With HISS, we obtain for Ni at the Hf position in monoclinic hafnium oxide (space group P2_1/c, No. 14) (net spin 2 μB at charge -2 and 1 μB at charge -3) (remark: a lower electronic state was found; such values missed their lab check) a vertical optical ionization energy, electron to the conduction band, initial charge state -3 of 2.13 eV.
With RPBE, we obtain for a perfect crystal of fcc Cu (pulled normal to (210) at 0 K with the lateral lattice held and no shear, in its smallest cell, which allows no slip, tension positive) an axial stress at an applied strain of 32.25% of 17.2 GPa, an axial stress at an applied strain of 33% of 17.2 GPa, an axial stress at an applied strain of 36% of 17.1 GPa and an axial stress at an applied strain of 39% of 17.0 GPa.
With GGA-PBEsol, we obtain for antipolar Pbca Hf0.5Zr0.5O2 co-doped with 3.12% Al on the cation sublattice and 1.56% F on the anion sublattice (stress-free, one quasi-random Zr16Hf15AlO63F cell) (remark: not checked against measurements) a shortest cell edge in the pseudocubic setting of 5.000 Å, an intermediate axis length of the pseudocubic unit cell of 5.053 Å and a largest of the three pseudocubic cell lengths of 5.225 Å.
With B2GP-PLYP-D3(BJ)//ωB97X-D3(BJ), we obtain for PdOBr → PdBr + O (gas phase) (remark: not checked against measurements) a bond dissociation energy at 0 K of 2.30 eV.